DFT results

fluorine substituting for oxygen in amorphous indium zinc oxide with In:Zn = 2:1, on a threefold-coordinated O site with In neighbors at 2.09, 2.09 and 2.12 Å in the pristine host / DD-PBE0 (remark: a learned potential made the glass; not checked against measurements; one site in one model) / Fermi level, counted upwards from the conduction band minimum, at which the ion takes two electrons and parts into a neutral O vacancy and a distant ion (charge +1) 0.68 eV